{"formula": "tetragonal Zr₄MoIr₃", "sg": "I4/mmm", "case": "Ir_Zr⁰, 32-atom cell, μ_i = μ_i(pure element)", "xc": "DFT (r2SCAN)", "formation energy E_f [eV]": 2.40}
{"formula": "trigonal LaPdSn", "sg": "P31m", "case": "V_Pd⁰ (next to 3 La and 6 Sn), 27-atom cell, μ_i = μ_i(pure element)", "xc": "DFT (r2SCAN)", "formation energy E_f [eV]": 1.93}
{"formula": "InGa4As2Sb3", "sg": "Cm", "case": "neutral As-on-Ga antisite (next to 1 As and 3 Sb), 30-atom cell, from the pure elements", "xc": "hybrid DFT (HSE06)", "remark": "doubtful: it includes the strain energy of another functional's geometry", "formation energy E_f [eV]": 2.11}
{"formula": "monoclinic CaPd₆Cu₆", "sg": "C2/m", "case": "Cu_Pd⁰ (site 3 of 3), 26-atom cell, μ_i = μ_i(pure element)", "xc": "BEEF-vdW", "remark": "doubtful: it includes the strain energy of another functional's geometry", "formation energy E_f [eV]": 0.30}
{"formula": "GaBAsSb", "sg": "Pmm2", "case": "neutral Ga-on-Sb antisite, 32-atom cell, from the pure elements", "xc": "PET-MAD-S 1.6 (machine-learned potential)", "formation energy E_f [eV]": -0.19}
{"formula": "tetragonal CuAlSe₂ (copper aluminum diselenide)", "sg": "P4₂/m", "case": "Al_Se⁰, 32-atom cell, μ_i = μ_i(pure element)", "xc": "DFT (r2SCAN)", "formation energy E_f [eV]": 3.50}
{"formula": "La3Pt2NiIn3", "sg": "P31m", "case": "neutral Ni interstitial, 27-atom cell, from the pure elements", "xc": "DFT-PBEsol", "formation energy E_f [eV]": 1.15}
{"formula": "orthorhombic NaLaHf₂O₆", "sg": "Imm2", "case": "Fᵢ⁰, 30-atom cell, μ_i = μ_i(pure element)", "xc": "DFT (r2SCAN)", "formation energy E_f [eV]": -0.83}
{"formula": "monoclinic K₂PbSeTe", "sg": "P2₁/m", "case": "Te_Se⁰, 40-atom cell, μ_i = μ_i(pure element)", "xc": "hybrid DFT (HSE06)", "remark": "doubtful: it includes the strain energy of another functional's geometry", "formation energy E_f [eV]": 0.45}
{"formula": "tetragonal Zr₄IrGa", "sg": "I422", "case": "Zr_Ir⁰, 24-atom cell, μ_i = μ_i(pure element)", "xc": "PET-OMAD-S (machine-learned potential)", "formation energy E_f [eV]": 2.22}
{"formula": "trigonal Zr₅Sb₃S", "sg": "P-31m", "case": "V_S⁰, 54-atom cell, μ_i = μ_i(pure element)", "xc": "DFT-PBEsol", "formation energy E_f [eV]": 2.53}
{"formula": "Pb3SnSe4", "sg": "P-1", "case": "neutral Sn vacancy, 32-atom cell, from the pure elements", "xc": "MACE-MPA-0 (machine-learned potential)", "formation energy E_f [eV]": 1.06}